DFT results

1. monoclinic HfO2 (space group P21/c), interstitial N, charge 0, spin 1/2, about C1 symmetry, nucleus: O with 3 Hf at 2.04 to 2.10 Å, 3.7 Å from the atom with the most spin: HSE06 smallest-magnitude principal value of the ¹⁷O hyperfine tensor -0.70 MHz, ¹⁷O principal hyperfine coupling constant (middle by magnitude) -0.78 MHz, principal component of A(¹⁷O) with the largest absolute value -4.35 MHz, core contribution to the ¹⁷O Fermi contact term 0.77 MHz
2. alpha-quartz SiO2, (N_O + Cu_i) complex, charge +2, spin 1, about C1 symmetry, nucleus: O with 2 Si at 1.68 Å and 1 Cu at 1.91 Å, 3.75 Å from the atom with the most spin: HSE06 smallest-magnitude principal value of the ¹⁷O hyperfine tensor -5.71 MHz, ¹⁷O principal hyperfine coupling constant (middle by magnitude) -5.83 MHz, principal component of A(¹⁷O) with the largest absolute value -17.5 MHz, core contribution to the ¹⁷O Fermi contact term 2.59 MHz
3. ordered Hf0.5Zr0.5O2 (space group #7), Va_O center, polar orthorhombic phase, Hf and Zr in alternate (001) planes, charge +1, spin 1/2, on the O site with 1 Hf and 2 Zr at a mean 2.11 Å, about C1 symmetry, nucleus: O with 2 Zr at 2.06 to 2.13 Å and 1 Hf at 2.15 Å, 2.13 Å from the atom with the most spin: HSE06 smallest-magnitude principal value of the ¹⁷O hyperfine tensor -5.58 MHz, ¹⁷O principal hyperfine coupling constant (middle by magnitude) -5.74 MHz, principal component of A(¹⁷O) with the largest absolute value -15.2 MHz, core contribution to the ¹⁷O Fermi contact term 2.24 MHz
4. InGaZnO4 (space group P2/m), N on O's site next to Zn on Ga's site, Ga and Zn ordered in rows, charge +1, spin 1/2, on the O site with 2 Ga and 2 Zn at a mean 1.99 Å, about Cs symmetry, nucleus: O with 1 N at 1.35 Å and 1 In at 2.14 Å, 1.35 Å from the atom with the most spin: HSE06 (remark: this charge is never the stable one) smallest-magnitude principal value of the ¹⁷O hyperfine tensor 23.1 MHz, ¹⁷O principal hyperfine coupling constant (middle by magnitude) 26.2 MHz, principal component of A(¹⁷O) with the largest absolute value -152 MHz, core contribution to the ¹⁷O Fermi contact term 48.9 MHz
5. beta-Ga2O3, (Ge_Ga + Va_Ga) complex, charge 0, spin 1, on the Ga site with 4 O at a mean 1.84 Å and the Ga site with 4 O at a mean 1.84 Å, about C2h symmetry, nucleus: O with 4 Ga at 1.88 to 2.10 Å, 2.74 Å from the atom with the most spin, mean of 4 alike: HSE06 smallest-magnitude principal value of the ¹⁷O hyperfine tensor 0.16 MHz, ¹⁷O principal hyperfine coupling constant (middle by magnitude) 0.18 MHz, principal component of A(¹⁷O) with the largest absolute value -6.87 MHz, core contribution to the ¹⁷O Fermi contact term 1.82 MHz
6. alpha-Al2O3 (space group #167), (C_Al + H_i) complex, charge +1, spin 1/2, about C1 symmetry, nucleus: O with 4 Al at 1.84 to 1.97 Å, 2.55 Å from the atom with the most spin: HSE06 (remark: this charge is never the stable one) smallest-magnitude principal value of the ¹⁷O hyperfine tensor -5.37 MHz, ¹⁷O principal hyperfine coupling constant (middle by magnitude) -5.51 MHz, principal component of A(¹⁷O) with the largest absolute value -14.9 MHz, core contribution to the ¹⁷O Fermi contact term 2.05 MHz
7. monoclinic ZrO2 (space group P21/c), Fe on Zr's site, charge -1, spin 5/2, about C1 symmetry, nucleus: O with 1 Fe at 1.97 Å and 2 Zr at 2.07 to 2.14 Å, 1.97 Å from the atom with the most spin: HSE06 smallest-magnitude principal value of the ¹⁷O hyperfine tensor -9.60 MHz, ¹⁷O principal hyperfine coupling constant (middle by magnitude) -12.1 MHz, principal component of A(¹⁷O) with the largest absolute value -18.1 MHz, core contribution to the ¹⁷O Fermi contact term 3.70 MHz